First-principles data

## In6 S1 Se3 Te2 (space group Cm), 2D sheet, 2 layers
r2SCAN+D3(BJ) results
E_vac − E_CBM: 4.28 eV

## Al1 N1 (space group P-6m2), 2D sheet, 1 layer
DFT (PBE) results
E_vac − E_CBM: 2.42 eV
measured: Al1 N1 (wurtzite, P63mc): electron affinity = 1.9 eV (298 K)

## chalcopyrite ZnSnP2(110), 8.0 Å film
HSE06@PBE results
E_vac − E_CBM: 4.28 eV
measured: ZnSnP2 (chalcopyrite, I-42d): electron affinity = 4.25 eV

## hexagonal diamond Si(11-20) (space group P6_3/mmc), 7.7 Å film, hydrogen-capped
DFT (PBEsol) results
E_vac − E_CBM: 3.31 eV

## Ag1 Na1 O1(110) (space group I4/mmm), 19.9 Å film
DFT (PBEsol) results
E_vac − E_CBM: 2.59 eV

## Se2 Sn1, neutral Se on the Sn site in a sheet, 36-atom cell
DFT-LDA results
E_vac − E_CBM: 5.60 eV

## O2 Sn1(0001) (space group P3_221), 12.8 Å film
HSE06@PBE results
E_vac − E_CBM: 5.82 eV
measured: O2 Sn1 (P42/mnm): electron affinity = 4.3 eV

## S1 Se1 W1 (space group P3m1), 2D sheet, 2 layers
PBE+D3(BJ) results
E_vac − E_CBM: 3.41 eV